Calculated properties

Crystal	Symmetry	Case	Theory	Remark	Result
monoclinic HfO₂(-111) after fluorination to a coverage of 18.3 F/nm²	-	one impact of a neutral 35 eV Ar atom, incident normally, aim point 0.1 Å from the uppermost atom, F, path passing F 1.8 Å above the top at 0.08 Å and Hf at the top at 0.69 Å, slab at 0 K	r²SCAN molecular dynamics	one trajectory, not a mean	Ar projectile depth at deepest penetration (from the topmost host atom, positive downward) -2.52 angstrom; distance of closest approach between the projectile and any F atom 1.42 angstrom; distance of closest approach between the projectile and any Hf atom 2.75 angstrom
P21/c monoclinic Hf₀.₅Zr₀.₅O₂ with cation-site La (6.25%) and anion-site Cl (3.12%)	-	fully relaxed Hf₁₅Zr₁₅La₂O₆₂Cl₂ supercell, one special quasi-random structure	HSE06	-	εr^S (static, mean) 19.5; smallest eigenvalue of the static εr tensor at zero strain change 16.7; middle principal static relative permittivity at fixed strain 20.4; highest principal static k value at fixed strain 21.2
H₂O₂-induced oxidation in water of the Al–P linkage in an AlCl₂(H₂O)–PH₂ cluster representing AlP	-	3 additional explicit water molecules, 1 M etchant, stepwise oxidation	DLPNO-CCSD(T)/CBS//B3LYP-D4 plus ωB97M-V/SMD solvation	this method missed its lab check; the change with temperature is unreliable; the metal has fewer neighbors than in many solids, so may react far more easily than its film; the metal may hold too few waters; ωB97M-V's barriers on metals are below measured ones	base-10 logarithm of the per-bond Eyring rate in s⁻¹ at 80 °C and an etchant concentration of 1 mol L⁻¹ 3.0
[Hg(C₂H₇NO)₂]²⁺ dissolved in water	-	roughly seesaw, singlet, ligand bound by 2 alcohol OH and 2 amine N, protonated at coordinated alcohol O ×2; ligand, in any protonation state: ethanolamine	B3LYP-D4/C-PCM with no outer waters	-	r(O–H) for the most positive H 0.969 angstrom; zero-point vibrational energy 532.5 kJ/mol; CN(Hg) 4
Ta	Im-3m	kink in a ledge lying along [001] on the (110) surface plane, calculated on vicinal (14 7 -1) with 7.0 Å wide terraces and a kink–kink distance of 11.5 Å, no reconstruction	r²SCAN+rVV10 on rescaled PBEsol geometries	this method missed its lab check	E_kink 307 meV; estimated mean separation of thermally excited kinks (25 °C, independent-kink approximation) 26000 nm; estimated mean separation of thermally excited kinks (200 °C, independent-kink approximation) 310 nm; estimated mean separation of thermally excited kinks (400 °C, independent-kink approximation) 33 nm
beta-Ga₂O₃	C2/m	zinc–lithium complex (Zn_{Ga}–Liᵢ), charge +2, spin 1, on the Ga site with 4 O at a mean 1.84 Å, about Cs symmetry, nucleus: Ga with 4 O at 1.82 to 1.86 Å, 3.25 Å from the atom with the most spin, mean of 2 alike	DD-PBE0 on HSE06 geometries	-	⁶⁹Ga quadrupole coupling constant 18.3 MHz; spin-up minus spin-down electron count in the atom's Voronoi cell -0.002 electrons
rearranged form of amorphous InGaZnO4 with OH, then modified (added HF: 3.4 per nm²)	-	recoil ejection of ZnF from the surface, kick along the outward normal to the group ZnF as a whole with ligands that it shared with its neighbours, which has 3 Zn-O and 1 F-Zn bonds to the surface and whose Zn lies 1.29 Å below the highest atom, 1.16 nm² cell at 0 K, one trajectory after a recoil of 8.927 eV, the departing fragment being the kicked atoms with any ligands that hung on them, less any that have broken away	r²SCAN molecular dynamics	may be off, as the trajectory didn't conserve energy well; a learned potential made the glass	spin moment integrated in the departing fragment's atomic spheres at 11.8 fs 0.00 Bohr magnetons; spin moment integrated in the departing fragment's atomic spheres at 23.8 fs 0.00 Bohr magnetons; spin moment integrated in the departing fragment's atomic spheres at 35.8 fs 0.00 Bohr magnetons; spin moment integrated in the departing fragment's atomic spheres at 50.8 fs 0.00 Bohr magnetons; spin moment integrated in the departing fragment's atomic spheres at 67.3 fs 0.00 Bohr magnetons; spin moment integrated in the departing fragment's atomic spheres at 88.3 fs 0.00 Bohr magnetons
one Sr atom on free-standing monolayer h-BN with a 21.8° tilt boundary of pentagons and heptagons, with N-N bonds	-	-	HSE06+rVV10 on r²SCAN+rVV10 geometries	the same calculation in r2SCAN+rVV10 missed its lab check	E_sheet + E_free atom − E_sheet+atom at the most stable site 1.54 eV; transition-state energy for penetration relative to the free atom 3.87 eV; ΔE at the most stable site, relative to an adatom on the defect-free sheet -1.31 eV; energy relative to an adatom on the pristine sheet at the transition state for passing through 4.10 eV
hydroxylated α-cristobalite SiO₂(101) (single silanols, 4.9 OH/nm²)	-	band of the torsion of OH bonded to Si (one mode per cell) at the reacting site after the step O-H* + SiMe3(OMe) → O-SiMe2(OMe)* + CH4, supercell cross-section 1.6 nm²	PBEsol	such values missed their lab check in r2SCAN+rVV10; the product may have lower forms; less sure, as it couples to atoms that were held	wave number (harmonic) 634 1/cm
amorphous In-Zn oxide (In:Zn = 5:1)	-	O atom (bonded to 3 In; 2.64 Å from the defect) at interstitial H (charge -1; as H on metal; nearest metals In at 1.8 Å, In at 1.9 Å, In at 3.0 Å, In at 3.5 Å and Zn at 3.6 Å)	LAK on r²SCAN geometries	such values missed their lab check; a learned potential made the glass; usually not the lowest form at this charge	C_Q(¹⁷O) 4.58 MHz
the reaction C2* → 2 C* on Si/Ti-terminated Ti5Si3(0001)	-	-	r²SCAN+rVV10//rev-vdW-DF2	not checked against measurements; run without spin, with rev-vdW-DF2's change with spin added; the program warned about an electronic state; an adsorbed atom has sunk below the surface	reaction energy for separately adsorbed reactants and products -3.77 eV
pristine Ru(0001)	-	C atom (bonded to 3 H and N; one of 3 alike) of intact adsorbed AlH3(NMe3), coverage = 0.99/nm2	PBEsol ΔSCF on r²SCAN+rVV10 geometries	its lab check passed, but had no case like this; the hole is probably overscreened in this small cell; a charge-transfer final state, so the main line may lie higher	C 1s BE (vs. EF, one-point calibration to experiment) 287.39 eV
SiBr3CH3 adsorbed on Si-terminated Mo5Si3(110)	-	-	r²SCAN+rVV10//rev-vdW-DF2	the same calculation in rev-vdW-DF2 missed its lab check on binding energies; an adsorbed state has a lower form, perhaps behind a barrier	free energy of adsorption with harmonic vibrational contributions at 200 °C and 10 Pa 0.78 eV; free energy of adsorption with harmonic vibrational contributions at 300 °C and 10 Pa 1.04 eV; free energy of adsorption with harmonic vibrational contributions at 400 °C and 10 Pa 1.29 eV
bixbyite La₂O₃	-	interstitial nitrogen atom (Nᵢ), at the chemical-potential limit giving the lowest formation energy, Δμ(N) = -1.03 eV (elemental reference)	r²SCAN with HSE06 band edges	a lower state may be missing; not checked against measurements	E_f(q = +3, EF = E_VBM) -0.43 eV; E_f(q = +2, EF = E_VBM) 0.50 eV; E_f(q = +1, EF = E_VBM) 2.52 eV; E_f(q = 0, EF = E_VBM) 4.25 eV; E_f(q = -1, EF = E_VBM) 6.82 eV; E_f(q = -2, EF = E_VBM) 10.03 eV
α-Al₂O₃	R-3c	hafnium–hydrogen complex (Hf_{Al}–Hᵢ), overall spin moment 0 μB when the defect charge is +2, 1 μB when it is +1, metastable arrangement when it is +1	r2SCAN	one charge is never the lowest (negative U); the pair isn't bound at some charges; such energies were too low in their lab check	vertical absorption energy for exciting an electron from the defect at charge +1 to the conduction band 2.38 eV; vertical emission energy for radiative capture of a hole by the defect in charge state +1 4.77 eV
P_i in amorphous Ti₄₇N₃₃O₂₀	-	relaxed from the largest voids, site-averaged	PBEsol on r²SCAN geometries	not checked against measurements; a learned potential made the glass; the glass settled further at some sites	incorporation energy with respect to bulk P -0.24 eV